Simulation summary

## NaLi5Br6 [#12]
r2SCAN meta-GGA results
effective mass of electrons at an angle of 10° to the crystallographic c axis: 0.37 m₀
electron effective mass perpendicular to that direction: 0.36 m₀

## NdTmS3 [#11]
r2SCAN meta-GGA results
remark: 4f levels left out
E above hull: 8 meV per atom
ρ_calc: 5.99 g/cm^3

## MgGaAlO4 [#74]
r2SCAN shifted to the HSE06 gap results
a-axis refractive index at 589 nm: 1.77
refractive index nb at 589 nm: 1.76
refractive index along the c axis at 589 nm: 1.77

## Mg3PdZn2 [P4/mmm]
r2SCAN meta-GGA results
modulus of elasticity in shear: 34.7 GPa
Young's modulus E: 89.4 GPa
Poisson's ratio: 0.29
ρ_calc: 5.13 g/cm^3
bulk modulus −V(∂P/∂V): 69.7 GPa
universal anisotropy: 3.2

## La2CoZnSb [#123]
r2SCAN+rVV10 results
elastic constant C11: 108 GPa
elastic constant C12: 49.4 GPa
elastic constant C13: 33.2 GPa
elastic constant C33: 177 GPa
elastic constant C44: 30.7 GPa
elastic constant C66: 33.5 GPa

## Ti6SnBi [Amm2]
r2SCAN meta-GGA results
Sn-site Vzz: 3.50 ×10²¹ V/m²
EFG asymmetry parameter η at the Sn site: 0.60
Bi-site Vzz: 8.10 ×10²¹ V/m²
EFG asymmetry parameter η at the Bi site: 0.01
modulus of the bismuth nuclear quadrupole coupling e²Qq/h: 82.6 MHz
highest ν_NQR(Bi): 13.8 MHz

## Ba12Au6Al [Im-3]
r2SCAN meta-GGA results
atomic volume: 40.7 Å³ per atom

## Mg6InGa5 [Immm]
r2SCAN meta-GGA results
PDOS(EF) of indium 5s orbitals per eV per atom of In: 0.090
PDOS(EF) of indium 5p orbitals per eV per atom of In: 0.39
PDOS(EF) of gallium 4s orbitals per eV per atom of Ga: 0.087
PDOS(EF) of gallium 4p orbitals per eV per atom of Ga: 0.41